{"formula": "Y2ZnGeN4", "sg": "I-4", "xc": "LDA", "ΔEf [eV/atom]": -1.10}
{"formula": "YScAl2N4", "sg": "R3m", "case": "(10-10)-plane biaxial strain: -2.4%, cell clamped out of plane", "xc": "PBEsol", "remark": "doubtful: the gap is so narrow that the bands may be crossed or inverted", "theoretical E_gap [eV]": 0.06}
{"formula": "SrLa2HfO6", "sg": "R3", "xc": "HSE06", "ΔEf [eV/atom]": -3.43}
{"formula": "HfSc2Mn3Ge3", "sg": "Amm2", "xc": "PET-OMat-S (machine-learned potential)", "ΔEf [eV/atom]": -0.57}
{"formula": "In5N4P", "sg": "R3m", "case": "under uniaxial strain of -1.5% in the [0001] direction", "xc": "r²SCAN", "theoretical E_gap [eV]": 0.00}
{"formula": "elpasolite Cs2LiYCl6", "xc": "rSCAN", "remark": "doubtful: it includes the strain energy of another functional's geometry", "ΔEf [eV/atom]": -2.45}
{"formula": "PtAs2", "sg": "C2/c", "xc": "PBEsol", "remark": "doubtful", "static εr": 27.9}
{"formula": "BaSnP2O8", "sg": "C2/m", "xc": "PBEsol", "remark": "without LO-TO splitting", "highest Γ-point phonon frequency [cm-1]": 1160}
{"formula": "ordered In0.75Ga0.25Se0.5S0.5", "sg": "R3m", "case": "biaxially strained by +2% in the (0001) plane", "xc": "PET-OMat-S+D3(BJ) (machine-learned potential)", "strain energy per atom [meV/atom]": 5.610, "average in-plane stress (tensile positive) [GPa]": 1.694}
{"formula": "EuC2", "sg": "I4/mmm", "case": "+3% biaxial strain in the (001) plane", "xc": "HSE12", "remark": "doubtful", "theoretical E_gap [eV]": 1.13}
{"formula": "YPdIn", "sg": "P-62m", "xc": "PET-MAD-S 1.6 (machine-learned potential)", "lowest optical phonon frequency at Γ (imaginary shown as negative) [cm-1]": 79.81}
{"formula": "Ca2BaTe3", "sg": "P-3m1", "case": "on the lattice of Ca2PbTe3", "xc": "HSE06", "theoretical E_gap [eV]": 1.96}
{"formula": "ordered Cu2ZrSe1.5S1.5", "sg": "Cm", "xc": "HSE06", "theoretical E_gap [eV]": 1.37}
{"formula": "ordered In0.25Ga0.5Al0.25As", "sg": "I-42m", "xc": "HSE06", "cell volume per atom [Å³ per atom]": 24.2}
{"formula": "InAl2PAs2", "sg": "I-4m2", "case": "at 1 GPa", "xc": "r²SCAN", "theoretical lowest direct bandgap [eV]": 1.733}
{"formula": "MgCdZn2O4", "sg": "P3m1", "xc": "PBEsol", "reciprocal of the direction-averaged inverse hole effective mass [m₀]": 0.494, "Voigt–Reuss–Hill shear modulus [GPa]": 31.39, "Young's modulus (Voigt–Reuss–Hill average) [GPa]": 86.82, "elastic stiffness coefficient c11 [GPa]": 166.9, "elastic stiffness coefficient c12 [GPa]": 99.51}